{"formula": "FeCoAl2", "case": "(110) film, about 8 Å thick, with Ir for the outermost Co", "xc": "r²SCAN", "remark": "doubtful", "magnetization M [μB per atom]": 0.47}
{"formula": "MgS2O7", "sg": "No. 2", "case": "selenium-for-sulfur substitution (SeS) (4-fold site), 1 out of 8", "xc": "r²SCAN", "substitution energy [eV]": 3.38}
{"formula": "La2Pt5Zn5", "sg": "No. 47", "case": "silver-for-platinum substitution (AgPt) (next to 6 Zn), 1 out of 10", "xc": "r²SCAN", "cell length a [Å]": 4.306, "unit-cell parameter b [Å]": 5.368, "lattice constant c [Å]": 9.511, "⟨d⟩ from the doped site to its 6 NNs [Å]": 2.748, "volume change per atom [%]": 0.872}
{"formula": "BaPt2P3", "sg": "No. 14", "case": "iridium-for-platinum substitution (IrPt) (site 1 of 3), 1 out of 8", "xc": "BEEF-vdW", "remark": "doubtful: it includes the strain energy of another functional's geometry", "substitution energy [eV]": 0.74}
{"formula": "A15 Mo3Ir", "case": "lead-for-iridium substitution (PbIr), 1 out of 8", "xc": "HSE", "DOS within ~0.4 eV of EF [states/eV per atom]": 0.812}
{"formula": "Li4SrAs2", "sg": "R-3m", "case": "S substituting for As, 1 in 14", "xc": "GGA-PBEsol", "remark": "doubtful", "M_tot per cell [μ_B]": 0.248, "largest local magnetic moment (spin contribution) [μ_B]": 0.006}
{"formula": "Hf2TaS4Te2", "sg": "No. 156", "case": "antimony-for-tellurium substitution (SbTe) (next to 3 Ta), 1 out of 8", "xc": "r²SCAN+D3(BJ)", "DOS within ~0.4 eV of EF [states/eV per atom]": 0.329}
{"formula": "Sc3GaAlN5", "sg": "No. 44", "case": "(010) slab, thickness t = 4.4 Å", "xc": "vdW-DF-cx", "valence band maximum below the vacuum level [eV]": 3.85}
{"formula": "SiO2", "sg": "P6322", "case": "Re substituting for Si, 8.33% Re", "xc": "r²SCAN", "remark": "doubtful: the cell's symmetry or starting geometry may have kept it from a lower structure", "computed HOMO-LUMO gap [eV]": 0.000}
{"formula": "Sr3In4Ge2", "sg": "No. 12", "case": "(010) slab, thickness t = 4.6 Å", "xc": "PET-OMAD-S (machine-learned potential)", "E_surf [J/m^2]": 0.68}
{"formula": "Zr6RuIn", "sg": "No. 148", "case": "(10-10) slab, thickness t = 7.0 Å", "xc": "GAM", "remark": "doubtful: it includes the strain energy of another functional's geometry", "E_surf [J/m^2]": 1.85}
{"formula": "Ru2IrSi3", "sg": "No. 123", "xc": "mBEEF", "DOS within ~0.2 eV of EF [states/eV per atom]": 0.451}
{"formula": "Sc6PtP2Se3", "sg": "No. 2", "xc": "r²SCAN", "cell length a [Å]": 3.789, "unit-cell parameter b [Å]": 7.738, "lattice constant c [Å]": 8.614}
{"formula": "RuCoNi2", "sg": "No. 166", "xc": "PBEsol+SOC", "magnetization M [μB per atom]": 0.62}
{"formula": "Co5Ge3", "sg": "No. 193", "case": "(10-11) slab, thickness t = 7.4 Å", "xc": "r²SCAN", "DOS within ~0.2 eV of EF [states/eV per atom]": 0.436, "spin polarization near EF [%]": -12.90, "largest local magnetic moment (spin contribution) [μ_B]": 1.756}
{"formula": "Mn2AlO6", "sg": "P-31m", "case": "(10-10) surface, 12.2 Å film", "xc": "GGA-PBEsol", "E_surf [J/m^2]": 1.92}
{"formula": "YbNi2B2C", "sg": "I4/mmm", "case": "P substituting for C, 1 in 5", "xc": "r²SCAN", "remark": "doubtful", "DOS within ~0.4 eV of EF [states/eV per atom]": 1.540}
{"formula": "LiAgSb2O4", "sg": "No. 6", "xc": "GGA-PBEsol", "low-frequency dielectric constant": 16.2}
{"formula": "HfTiRh2Si2", "sg": "No. 31", "xc": "GGA-PBEsol", "computed band gap Eg [eV]": 0.00}
{"formula": "Al3N2P", "sg": "Cm", "case": "neutral P-on-Al antisite (site 5 of 6), 36-atom cell", "xc": "HSE", "computed largest spacing between adjacent energy levels near the Fermi level [eV]": 0.788, "computed HOMO-LUMO gap [eV]": 0.000}
{"formula": "Hf5Co4Pd", "sg": "No. 123", "case": "(101) slab, thickness t = 9.2 Å", "xc": "GGA-PBEsol", "magnetization M [μB per atom]": 0.14}
{"formula": "LaPt2B2C", "sg": "No. 139", "case": "(100) slab, thickness t = 3.8 Å", "xc": "r²SCAN", "DOS within ~0.2 eV of EF [states/eV per atom]": 0.338}
{"formula": "TiVS3", "sg": "No. 11", "case": "selenium-for-sulfur substitution (Se(S)) (4-fold site), 1 out of 18", "xc": "r²SCAN+SOC", "remark": "doubtful: it includes the strain energy of another functional's geometry", "substitution energy [eV]": 0.59}
{"formula": "WSi7GeC7", "sg": "No. 8", "case": "middle dopant–dopant configuration", "xc": "HSE", "remark": "doubtful: it includes the strain energy of another functional's geometry", "pair binding energy (negative = bound) [eV]": -1.242}